DFT results

- NbWS<sub>4</sub>, freestanding sheet: LDA DOS near E<sub>F</sub> (about ±0.2 eV) 0.463 states/eV per atom
- ScGa<sub>2</sub>N<sub>3</sub> in P3m1, no. 156: LDA atomic volume 12.1 A^3/atom
- 3R-LiTiS2 in R-3m: PW91 (remark: doubtful) magnetic moment 0.00 μB/atom
- IrNi<sub>3</sub>SiGe<sub>3</sub> in Pm, no. 6: optB86b-vdW calculated bandgap 0.00 eV
- C14 ZrMn2 in P63/mmc, +1.5% uniaxial strain along [11-20]: PBE magnetic moment 0.35 μB/atom
- Ba2ScVN4 in P4mm, -3.6% biaxial strain in the (100) plane: PBE atomic volume 16.0 A^3/atom
- Pt<sub>3</sub>CoGeSi<sub>3</sub> in Pm, no. 6: r²SCAN E<sub>form</sub> -0.58 eV per atom
- CdHgSTe in R3m, no. 160, at 1 GPa: PBEsol+D3 atomic volume 27.7 A^3/atom